First-principles data

* the reaction CHCCHCCHCHO* + O* → CHCCHCCHCO* + OH* on Ru(0001): harmonic transition-state theory on RPBE//rev-vdW-DF2 log10(k_f/s⁻¹) at 200 °C, per site at unit coverages -1.7, log10(k_f/s⁻¹) at 300 °C, per site at unit coverages 1.0, log10(k_f/s⁻¹) at 400 °C, per site at unit coverages 2.9, log10 of the reverse rate constant in s⁻¹ at 300 °C, per site at unit coverages 2.7